Computed values

crystal & system & functional & remark & initial-state O 1s binding-energy shift (relative to its element's mean in the defect-free film) [eV] & initial-state O 1s binding-energy shift (relative to the same atom without the defect) [eV] \\
\hline
InGaZnO4 quenched into the amorphous state at 3 K ps⁻¹ & O atom (bonded to 1 In, 1 Ga and 1 Zn; 3.92 Å from the defect) at an O vacancy (charge 0; the missing O was bonded to 2 Ga and 1 Zn; nearest metals Ga at 1.4 Å, Zn at 1.4 Å, Ga at 2.1 Å, Zn at 3.5 Å and Zn at 3.6 Å) & DFT (r2SCAN) & not checked against measurements; a learned potential made the glass; with the core hole its sign may differ & -0.15 & -0.19 \\